Computed values

1. Ra₃SrTe₄ (space group Cmmm): r2SCAN meta-GGA mass per unit volume 5.837 g/cc, average nearest-neighbour interatomic distance 3.519 angstrom, lattice parameter a 10.09 angstrom, cell length b 14.27 angstrom, lattice constant c 5.043 angstrom, Te-site bond length averaged over the 6 nearest neighbours 3.568 angstrom
2. Sr₃Ca₃CoCu₂Al₃ (space group Cm), under an applied pressure of 2 GPa: DFT (PBEsol) (remark: without LO-TO splitting) maximum zone-center phonon frequency (no LO-TO splitting) 321 cm-1
3. LiTaOsPb (space group F-43m): DFT (PBEsol) average electron effective mass 0.47 m_0
4. Sr₃Ca₃GeO₈ (space group C2/m), -1.5% equibiaxial strain in (001): r2SCAN meta-GGA longest Ca–neighbour distance in the first coordination sphere 2.501 angstrom, strain perpendicular to the (001) plane 0.866 %
5. Ag6AsPS8 (space group Pm), -2.4% uniaxial strain along [100], other dimensions held: r2SCAN meta-GGA (remark: without LO-TO splitting) maximum zone-center phonon frequency (no LO-TO splitting) 521 cm-1
6. TaV₃C₄ (space group Pm3̄m): HISS N(E) within ~0.4 eV of E_F 0.377 states/eV per atom, arithmetic mean of the Voigt and Reuss shear moduli 261.9 GPa, polycrystalline Young's modulus (Hill) 632.0 GPa, Γ-point frequency of the computational cell's topmost phonon branch 819.1 cm-1, ΔH_mix relative to TaC (Fm3̄m) and VC (Fm3̄m) 79.47 meV per atom, Hill-averaged Poisson ratio 0.206
7. TeAsCl (space group P6₃mc), -1.2% [11̄00] uniaxial strain: DD-RSH-CAM calculated minimum direct energy gap 1.888 eV
8. LaMgZn₂ (space group Amm2): r2SCAN meta-GGA mass per unit volume 5.202 g/cc, average nearest-neighbour interatomic distance 2.764 angstrom, lattice parameter a 4.454 angstrom, cell length b 3.830 angstrom, lattice constant c 11.00 angstrom, La-site bond length averaged over the 7 nearest neighbours 3.115 angstrom